Computed values

- Ca2CuAuAs2 (P-6m2): DFT (r2SCAN) total solar absorptance of an opaque surface 58 %, luminous transmittance T_lum for a 10 nm thin film 21 %, spectral extent of optical hyperbolicity 0.00 eV, interband ε2 averaged over 800–2500 nm 5.9